DFT results

Within r2SCAN on r2SCAN+rVV10 geometries, a surface O atom (bonded to H and Si, and to Hf of the adsorbate; level with the adsorbate-free surface's top heavy atom) beside the adsorbed product of the step Hf-O-H* + HfCl4 → Hf-O-HfCl3* + HCl (earlier: HfCl4 binds at O-H and loses Cl as HCl, then H2O replaces the grafted group's Cl with OH, releasing HCl (three times)) on α-cristobalite SiO₂(101) with 4.9 Q³ silanols/nm² (coverage 0.61 × 10¹⁴ cm⁻²) (remark: the product may have lower forms) is found to have a Bader charge of O (ground state) of -1.47 e and a Bader charge of O (with the core hole, counting its charge) of -0.90 e.